We ran HSE on Nb5Zn (P-62m) and found that its density of electronic states g(E) within roughly 0.2 eV on either side of the Fermi level is 0.985 states/eV per atom. We ran MS-B86bl on rock-salt titanium monocarbide and found that its density of electronic states g(E) within roughly 0.4 eV on either side of the Fermi level is 0.147 states/eV per atom. When BLaNPt (P4/nmm) is calculated with GGA-PBEsol, the V/N is 14.1 Å³/atom. We ran r²SCAN+D3(BJ) on 2H-tantalum(IV) sulfide (+3% biaxial strain parallel to (0001)) and found that its lowest Γ-point phonon frequency excluding acoustic modes (imaginary reported as negative) is 25.55 cm-1.